DFT results

C$_{24}$H$_{16}$Cl$_4$Cu$_2$FeN$_8$ (P$\bar{1}$) by r2SCAN+rVV10 -> elastic constant C$_{44}$ 14.4 GPa, elastic constant C$_{55}$ 4.4 GPa, elastic constant C$_{66}$ 6.5 GPa, elastic constant C$_{14}$ -7.0 GPa, elastic constant C$_{15}$ 0.7 GPa, elastic constant C$_{16}$ -0.4 GPa
wurtzite InSb by r2SCAN+rVV10 -> elastic constant C$_{11}$ 78.2 GPa, elastic constant C$_{12}$ 33.5 GPa, elastic constant C$_{13}$ 24.0 GPa, elastic constant C$_{33}$ 92.1 GPa, elastic constant C$_{44}$ 17.9 GPa
In$_2$Pd$_6$P (P$\bar{6}$2m) by r2SCAN -> elastic constant C$_{11}$ 207 GPa, elastic constant C$_{12}$ 131 GPa, elastic constant C$_{13}$ 131 GPa, elastic constant C$_{33}$ 164 GPa, elastic constant C$_{44}$ 66.2 GPa
Ta2FeAl3 (P63/mmc) by r2SCAN -> elastic constant C$_{11}$ 338 GPa, elastic constant C$_{12}$ 91.1 GPa, elastic constant C$_{13}$ 90.8 GPa, elastic constant C$_{33}$ 329 GPa, elastic constant C$_{44}$ 125 GPa